DFT results

* wadsleyite (Mg2SiO4) (space group Imma), Ag substituting for Si, 1 in 8: LDA (remark: doubtful: it includes the strain energy of another functional's geometry) ΔE_sub 11.99 eV
* ordered Cd0.25Zn0.75Se (space group Amm2, No. 38), Te replacing Se (next to 2 Cd and 2 Zn), substituted fraction x = 1/16: PBEsol ΔE_sub 0.77 eV
* Y2Si2O7 (space group P21/m), Cd substituting for Y, 1 in 8: GAM (remark: doubtful: it includes the strain energy of another functional's geometry) ΔE_sub 7.82 eV
* LuB2C (space group Pbam, No. 55), N replacing C, substituted fraction x = 1/8: optB88-vdW (remark: doubtful: it includes the strain energy of another functional's geometry) ΔE_sub -0.86 eV
* Ta4Cr2C3 (space group P3m1, No. 156), Hf replacing Ta (site 4 of 4), substituted fraction x = 1/16: r2SCAN ΔE_sub 0.18 eV
* Ru2Al3 (space group I4/mmm, No. 139), Fe replacing Al (next to 6 Al and 8 Ru), substituted fraction x = 1/15: r2SCAN ΔE_sub 1.49 eV
* chalcopyrite zinc silicon arsenide, Sb replacing As, substituted fraction x = 1/16: PET-OMAD-S (machine-learned potential) ΔE_sub 0.63 eV
* W4MoS6Te4, P substituting for S (site 2 of 6) in a sheet, 1 in 18: r2SCAN+D3(BJ)-ATM (remark: doubtful: it includes the strain energy of another functional's geometry) ΔE_sub 2.01 eV
* ordered Mg0.5Hg0.5Se (space group Pmn21, No. 31), Sb replacing Se (next to 1 Hg and 3 Mg), substituted fraction x = 1/16: r2SCAN+SOC (remark: doubtful: it includes the strain energy of another functional's geometry) ΔE_sub 2.96 eV
* CsSiTe3 (space group Cc, No. 9), I replacing Te (site 2 of 6), substituted fraction x = 1/24: PBEsol ΔE_sub 0.11 eV
* RuO2 (ruthenium(IV) oxide) (space group C2/m, No. 12), Cl replacing O (site 1 of 3), substituted fraction x = 1/24: r2SCAN+rVV10 (remark: doubtful: it includes the strain energy of another functional's geometry) ΔE_sub 1.98 eV
* Sr2SnO2S2 (space group C2/m, No. 12), Br replacing S, substituted fraction x = 1/8: PBEsol ΔE_sub 0.57 eV